G0W0 with the Bethe-Salpeter equation (from r²SCAN) predicts that Cs2 F6 Pb1 [P-3m1, No. 164] has a computed optical gap E_opt from G_0W_0 plus the Bethe-Salpeter equation of 5.17 eV, a lowest direct excitonic transition energy from G₀W₀ and the Bethe–Salpeter equation of 5.17 eV and a computed Eb of the optical-gap exciton of 2.34 eV.
DFT-r2SCAN gives Ba1 Co1 Mn1 P2 [P4/nmm, No. 129] a magnetic moment of 0.00 μB/atom.
r²SCAN+rVV10 predicts that Hf2NbO6Br [Ama2] has a density of 6.73 g cm⁻³ and a cohesive energy of 7.07 eV per atom.
Measurements on Te3 Th1 (P21/m) find a density of 7.4 g/cm³ (ZrSe3 type, monoclinic, measured density, direct density measurement). r²SCAN+rVV10 gives Te3 Th1 [P21/m, No. 11] a density of 7.15 g cm⁻³, a ΔE vs. competing phases of -24 meV atom⁻¹ and a cohesive energy of 4.61 eV per atom.
r²SCAN+rVV10 gives Br1 Cl2 Pb1 Tl1 [Cmcm, No. 63] an atomic volume of 31.1 Å^3/atom.
Experimentally, GdCl3 (P63/m) has a saturation moment per atom of 1.75 μB. r²SCAN+rVV10 predicts that hexagonal GdCl3 (remark: the magnetic order is undecided) has a magnetic moment of 1.75 μB/atom.
When F6 Hf1 K2 (C2/c) is measured, the density is 4.76 g/cm³. DFT-r2SCAN gives F6 Hf1 K2 [P-3m1, No. 164] a density of 4.38 g cm⁻³, a ΔE vs. competing phases of 25 meV atom⁻¹ and a cohesive energy of 5.17 eV per atom.
DFT-r2SCAN predicts that Fe12 N4 Zn1 [Im-3, No. 204] has a stabilisation of the most favourable collinear or non-collinear magnetic structure with respect to FM of 32 meV per magnetic atom.
DFT-HSE06 predicts that tetragonal LaOCl [P4/nmm, No. 129] has a magnetic moment of 0.00 μB/atom.
DFT-r2SCAN gives Mn2 Os1 [I4/mmm, No. 139] a magnetic moment of 0.00 μB/atom.
DFT-HSE06 predicts that K1 Nb1 Se2 [P63/mmc, No. 194] has a computed electronic band gap of 1.13 eV.
r²SCAN+U predicts that Cl4 Mg1 Ni1 [R-3m, No. 166] has a formation enthalpy of -1.59 eV per atom.
DFT-PBE gives Cr1 Mn1 Na3 S5 [C2/m, No. 12] a magnetic moment of 0.00 μB/atom.
DFT-r2SCAN predicts that CdMn2Te4 [Imma] has a magnetic moment of 1.14 μB/atom.
Experimentally, IrAs2 (P21/c) has an optical gap of 1.0 eV (298 K, approximate). DFT-HSE06 gives iridarsenite (IrAs2) a computed electronic band gap of 1.35 eV.
r²SCAN+rVV10 predicts that I1 Mn1 Ni1 [P4/nmm, No. 129] has a formation enthalpy of 0.00 eV per atom.
As measured, Na2B6O10 (phase not stated) has a formation enthalpy of -1101.4 kcal/mol, or -2.6534 eV/atom (298 K). DFT-r2SCAN predicts that NaB3O5 [P1] has a formation enthalpy of -2.50 eV per atom.
DFT-r2SCAN gives Al5 Mn8 Ti3 [I4/mmm, No. 139] a maximum local magnetic moment of 3.15 μ_B, a magnetisation μ0M of 1.00 T and a spin polarization ratio at the Fermi energy (absolute value) of 2 %.
GW (G0W0 from r²SCAN) gives cubic KCaCl3 a computed electronic band gap of 7.93 eV.
DFT-PBE gives Ba1 Ga1 H1 Si1 [P3m1, No. 156] a formation enthalpy of -0.43 eV per atom.
a learned potential, which relaxed it where DFT didn't predicts that KLiMgCl4 [Imma] has a relaxed volume (MLIP only) of 24.93 Å^3/atom, a formation energy ΔEf predicted by a machine-learned interatomic potential (MLIP) for its own relaxed structure of -2.127 eV per atom and a ML-predicted energy above hull at the ML-relaxed geometry of 103 meV atom⁻¹.
Measurements on F3 Mn1 (C2/c) find a cohesive energy of 4.12 eV per atom (heats of formation). Measurements on F3 Mn1 (triclinic, distorted rhombohedral, P-1) find a density of 3.66 g/cm³ (powder, X-ray diffraction). DFT-PBE predicts that F3 Mn1 [Pm-3m, No. 221] has a density of 3.22 g cm⁻³, a ΔE vs. competing phases of -83 meV atom⁻¹, a cohesive energy of 4.29 eV per atom and a density of states at the Fermi level of 0.14 per eV per atom.
DFT-PBE predicts that Ge2 Sr1 [P-3m1, No. 164] has a computed electronic band gap of 0.00 eV.
DFT-r2SCAN gives AuMo3SeI5 [P-1] a density of 5.82 g cm⁻³, a ΔE vs. competing phases of 32 meV atom⁻¹ and a cohesive energy of 3.35 eV per atom.